r²SCAN run on monoclinic AuPd₆Sb₂ (C2/m) finished: bare Drude plasma energy = 4.91 eV, minimum Drude plasma frequency over polarization directions = 3.79 eV, quasi-static Q_LSPR (−ε1/ε2) at 633 nm = 0.31, αs (opaque sample) = 37 %, T_lum (film thickness 10 nm) = 31 %, energy width ΔE of the hyperbolic window = 0.00 eV
r²SCAN run on orthorhombic FeMoV₆ (Cmmm) finished: bare Drude plasma energy = 5.41 eV, minimum Drude plasma frequency over polarization directions = 4.95 eV, lowest plasmon energy ħω_pl = 10.76 eV, quasi-static Q_LSPR (−ε1/ε2) at 633 nm = 0.15, αs (opaque sample) = 34 %, T_lum (film thickness 10 nm) = 17 %
r²SCAN run on hexagonal BIr₃Mg₃Zn₂ (P6̄2m) finished: bare Drude plasma energy = 3.72 eV, minimum Drude plasma frequency over polarization directions = 3.53 eV, lowest plasmon energy ħω_pl = 0.91 eV, interband transition threshold = 0.86 eV, width Δ(ħω) of the transparency band above the plasmon = 0.00 eV, αs (opaque sample) = 49 %
r²SCAN run on Ba2Pd5P4 (Fmmm) finished: bare Drude plasma energy = 3.18 eV, minimum Drude plasma frequency over polarization directions = 2.95 eV, lowest plasmon energy ħω_pl = 11.69 eV, αs (opaque sample) = 50 %, T_lum (film thickness 10 nm) = 40 %, energy width ΔE of the hyperbolic window = 0.00 eV